Calculated properties

Q: What does RPBE give for substitutional W on the Si site at the Si-terminated CoSi₂(111)/Ru(0001) coincidence interface (one solute atom per 0.86 nm², matched at 7:13 surface cells, rotated by 5.2°, Ru strained by 2% and 2%) (remark: not checked against measurements; an idealized interface, with no sites tried inside the Ru)?
A: The segregation energy at the most stable site, relative to a substitutional site in bulk CoSi₂ (negative = favorable segregation) is -0.01 eV.